Formula; Symmetry; Functional; Result
(103) Al₃InSb₄ surface; I-42m; r2SCAN+rVV10; surface energy per unit area 0.85 J/m^2
MoTaN; P4/nmm; r²SCAN; net magnetization 0.00 Bohr magnetons per atom